{"formula": "clean α-Al₂O₃(0001)", "case": "surface Al atom (bonded to 3 O, and to C of the adsorbate; 0.4 Å above the adsorbate-free surface's top heavy atom) beside intact adsorbed ZnEt2, adsorbed at a surface density of 0.73 × 10¹⁴ per cm²", "xc": "r2SCAN ΔSCF on r2SCAN+rVV10 geometries", "remark": "its lab check passed, but had no case like this; its calibration, in a metal, may not carry over; at best metastable, as a reacted form is lower", "core-level Al 2p3/2 binding energy (from the vacuum level of the adsorbate-free surface, calibrated to one measured line) [eV]": 78.59}
{"formula": "clean (110) surface of NiAl", "case": "surface Al atom (bonded to 6 Ni and 4 Al, and to I of the adsorbate; level with the adsorbate-free surface's top heavy atom; one of 2 alike) beside reacted TiI4 (split into I3Ti (on Ni) and I (on Al and Ni)), adsorbed at a surface density of 1.08 × 10¹⁴ per cm²", "xc": "RPBE ΔSCF on r2SCAN+rVV10 geometries", "remark": "its lab check passed, but had no case like this; its calibration, in a metal, may not carry over; other products may be lower", "core-level Al 2p3/2 binding energy (from the Fermi level, calibrated to one measured line) [eV]": 72.68}
{"formula": "clean (110) surface of RuAl", "case": "surface Al atom (bonded to 6 Ru and 4 Al, and to C of the adsorbate; level with the adsorbate-free surface's top heavy atom) beside reacted Pt(MeCp)Me3 (split into C8H12Pt (on Al and Ru), CH3 (on Al and Ru) and H (on Ru)), adsorbed at a surface density of 1.00 × 10¹⁴ per cm²", "xc": "RPBE ΔSCF on r2SCAN+rVV10 geometries", "remark": "its lab check passed, but had no case like this; its calibration, in a metal, may not carry over; other products may be lower", "core-level Al 2p3/2 binding energy (from the Fermi level, calibrated to one measured line) [eV]": 72.28}
{"formula": "β-Si3N4(0001) with 6.0 NH2 and 6.0 NH per nm²", "case": "Al atom (bonded to H and 2 C, and to N of the surface) of intact adsorbed AlHMe2, coverage 0.67 per nm²", "xc": "HSE06 ΔSCF on r2SCAN+rVV10 geometries", "remark": "its lab check passed, but had no case like this; its calibration, in a metal, may not carry over", "core-level Al 2p3/2 binding energy (from the vacuum level of the adsorbate-free surface, calibrated to one measured line) [eV]": 76.23}
{"formula": "AlN(10-10), with one NH2 on each top Al and one H on each top N", "case": "Al atom (in C2H5Al; bonded to C, and to 3 N of the surface) of the adsorbed product of the step N-H* + N-AlEt2* → (N)2AlEt* + C2H6 (earlier: AlEt3 monomer binds at N-H and loses Et as C2H6), coverage 1.08 per nm²", "xc": "r2SCAN ΔSCF on r2SCAN+rVV10 geometries", "remark": "its lab check passed, but had no case like this; its calibration, in a metal, may not carry over; the product may have lower forms", "core-level Al 2p3/2 binding energy (from the vacuum level of the adsorbate-free surface, calibrated to one measured line) [eV]": 77.47}
{"formula": "amorphous SiO₂ surface at a coverage of 4.1 OH per nm²", "case": "Al atom (bonded to H and 2 C, and to O of the surface) of intact adsorbed AlHMe2, adsorbed at a surface density of 0.69 × 10¹⁴ per cm²", "xc": "HSE06 ΔSCF on r2SCAN+rVV10 geometries", "remark": "its lab check passed, but had no case like this; one small patch, and a learned potential made the glass; the surface is metastable, as it has a lower form; its calibration, in a metal, may not carry over; at best metastable, as a reacted form is lower", "core-level Al 2p3/2 binding energy (from the vacuum level of the adsorbate-free surface, calibrated to one measured line) [eV]": 78.12}
{"formula": "adsorbate-free Al (111) facet", "case": "surface Al atom (bonded to 9 Al, and to O of the adsorbate; 0.3 Å above the adsorbate-free surface's top heavy atom) beside intact adsorbed MeOH, adsorbed at a surface density of 0.91 × 10¹⁴ per cm²", "xc": "r2SCAN ΔSCF on r2SCAN+rVV10 geometries", "remark": "its lab check passed, but had no case like this", "core-level Al 2p3/2 binding energy (from the Fermi level, calibrated to one measured line) [eV]": 73.18, "core-level Al 2p3/2 binding-energy shift (relative to the substrate's own line) [eV]": 0.53, "initial-state part of the Al 2p3/2 shift (relative to the substrate's own line) [eV]": 0.52, "final-state (screening) part of the Al 2p3/2 shift (relative to the substrate's own line) [eV]": 0.01}